Computed values

At the r2SCAN on HSE06 geometries level, the Hf-vacancy pair (Hf(Al)–V(N)) in wurtzite AlN (charge 0, spin 1, about Cs symmetry, nucleus: Al with 3 N at 1.90 to 1.92 Å, 2.92 Å from the atom with the most spin, mean of 2 alike) shows a ²⁷Al C_Q of 3.80 MHz and a spin density integrated over the atom's Voronoi cell of 0.222 electrons.